Simulation summary

| formula | space group | case | method | result |
|---|---|---|---|---|
| SnSi2Ge3 | I-4m2 | - | GLLB-SC | electron effective mass m* 0.21 m_0 |
| Sc2AlN3 | C2/c | (010) surface, 9.3 Å film | DFT (PBEsol) | surface energy σ 2.66 J m⁻² |